First-principles data

1. GeSi15 (No. 38), +1.5% biaxial strain in the (010) plane: r2SCAN calculated band gap 0.70 eV
2. ScGe2GaSe5 (No. 156): PBEsol calculated band gap 0.00 eV
3. Sb2Te3, freestanding sheet: PBE+D3(BJ) calculated band gap 0.77 eV
4. cadmium zinc bromide Cd3ZnBr8, freestanding sheet, on the lattice of Cd3ZnCl8: AM05 calculated band gap 3.65 eV
5. manganese iron silver germanide MnFeAgGe (No. 216): PBEsol calculated band gap 0.00 eV
6. GeO2 (No. 62): PBE calculated band gap 2.71 eV; vs experiment: GeO2 (rutile, P42/mnm): band gap = 4.68 eV
7. AlBNP (No. 187), +1% uniaxial strain along [11-20]: PBE0@PBE calculated band gap 0.99 eV
8. BrF3 (Cmc21): GW (G0W0 from PBE) calculated band gap 5.13 eV
9. MgSiAs2O8 (No. 38), -2% uniaxial strain along [010]: HSE06@PBE calculated band gap 4.25 eV
10. hafnium zirconium selenide HfZr3Se8 (No. 38): PBE calculated band gap 0.38 eV
11. scandium gallium aluminum nitride Sc3GaAlN5 (No. 107): mBJ calculated band gap 1.34 eV
12. scandium indium nitride Sc2InN3 (No. 164), +2% biaxial strain in the (10-10) plane, other dimensions held: LDA calculated band gap 0.62 eV